Simulation summary

rev-vdW-DF2 run on CH3 adsorbed on the Co/Si-terminated (100) surface of CoSi precovered with 3.2 Me-amd per nm², 1.56 nm² cell, Me-amd: N,N'-dimethylacetamidinate (remark: this method missed its lab check on clean surfaces; the layer has a lower arrangement that the search missed) finished: adsorption energy ΔE_ads (exothermic negative) = -2.06 eV
RPBE run on Zr diffusion along the coincidence interface of Mo(001) with TiN(001), matched at 8:9 surface cells, rotated by 45°, TiN strained by -0.7% and -0.7% (remark: the same calculation in r2SCAN missed its lab check; an idealized interface) finished: ΔE_seg (reference: most stable solute site in bulk Mo, negative = segregation favored) = -1.41 eV
HSE06 on r2SCAN geometries run on hexagonal zinc oxide in P63mc, No. 186, Hg_Zn at the perfect basal screw dislocation, Burgers vector 1/3⟨11-20⟩, line along ⟨11-20⟩, core structure: shuffle set, in the middle of a six-membered ring, one defect per 12.9 Å of line (remark: the same calculation in r2SCAN missed its lab check in Si) finished: segregation energy to the dislocation for charge state 0, sign chosen so that positive means attraction = 0.66 eV
harmonic transition-state theory on optB88-vdW//rev-vdW-DF2 run on CH3CH2OH* dissociation to CH3CHOH* + H* on CO/Mo(110) with 10.7 CO species/nm², periodic surface cell of 1.12 square nanometres (remark: the same calculation in rev-vdW-DF2 missed its lab check on clean surfaces' barriers; includes a transfer of charge that depends on the cell, and is probably overstated) finished: log10 of the reverse rate constant in s⁻¹ at 300 °C, per site at unit coverages = 0.0
ωB97X-D3(BJ) run on gas-phase reaction Al(C2H5)3 + HBr → Al(C2H5)2Br + C2H6 finished: reacting Al-C bond length in reactant 1 = 1.96 Å, MBO(Al–C) for the reacting bond in the first reactant = 1.03, Al partial charge in the first reactant (Hirshfeld scheme) = 0.57 e, H–Br bond length (reacting bond, second reactant) = 1.42 Å, BO_Mayer(H–Br) of the reacting bond in reactant 2 = 0.99
PBE0-D3(BJ)/SMD//B3LYP-D4 run on scission of the Hf–O linkage in Hf(OH)3–OAl(OH)2(H2O) (cluster representing doped or mixed HfO2) by the OH⁻ anion in water, 1 M etchant, +3 explicit H2O, hydrolytic cleavage (remark: this method missed its lab check; the change with temperature is unreliable; the metal has fewer neighbors than in many solids, so may react far more easily than its film; the metal may hold too few waters; ωB97M-V's barriers on metals are below measured ones; forms with a further bridge, which can be much lower, were left out) finished: base-10 logarithm of the per-bond Eyring rate in s⁻¹ at 80 °C and an etchant concentration of 1 mol L⁻¹ = 5.8
r2SCAN-D4/SMD//B3LYP-D4 with 12 explicit outer waters run on [Cr(SO4)(H2O)5]⁺(aq) + SO4²⁻(aq) ⇌ [Cr(SO4)2(H2O)4]⁻(aq) + H2O, ligand, in any protonation state: sulfate (remark: the same calculation in ωB97M-V/SMD missed its lab check; the method's mean absolute error on like measurements is 2.9 log units; a structure keeps a stray imaginary mode) finished: log10 of the complex formation constant at 25 °C = 5.6
r2SCAN-D4/SMD//B3LYP-D4 run on Si-O bond breaking by F⁻(aq) in SiO2 modeled as a Si(OSiH3)F2-OSiH3 cluster, microsolvated by 6 extra waters, 1 mol/L etchant, associative route (remark: this method missed its lab check) finished: ΔGRC relative to isolated reactants (T = 25 °C) = 11.0 kJ/mol, Gibbs free energy at 25 °C of adduct intermediate Int1 referenced to the infinitely separated reactants = -16.4 kJ/mol, ΔG‡(TS2) with respect to the separated reactants for Si–O bond formation at 25 °C = 10.5 kJ/mol, Gibbs free energy of the second intermediate (adduct) relative to the separated reactants at 25 °C = -6.0 kJ/mol, G(TS3, 2 H transfers) − ΣG(isolated reactants) at 25 °C = 14.2 kJ/mol, Gibbs free energy of the third intermediate (adduct) relative to the separated reactants at 25 °C = 5.9 kJ/mol